{"formula": "Hf1 S4 Zr1", "sg": "P-1", "xc": "r²SCAN+D3(BJ)", "ρ [g/cm³]": 4.909, "average nearest-neighbor distance [Å]": 2.538, "a-axis lattice constant [Å]": 6.891, "cell length b [Å]": 7.296, "cell parameter along the c axis [Å]": 11.27}
{"formula": "Ga3 In1 S3 Se1", "sg": "P3m1", "case": "(0001)-plane biaxial strain: -0.8%", "xc": "PBE+D3(BJ)", "computed smallest valence-to-conduction band gap at the same k-point [eV]": 1.304}
{"formula": "As3 Fe12 P4", "sg": "P-6", "xc": "DFT-PBE", "maximum local spin moment [μ_B]": 2.180}
{"formula": "Hf3 O8 Zr1", "sg": "Amm2", "case": "(001)-plane biaxial strain: +1.5%", "xc": "PET-OMat-S+D3(BJ) (machine-learned potential)", "strain energy [meV/atom]": 8.797, "direction-averaged in-plane stress σ_ip (positive for tension) [GPa]": 8.277}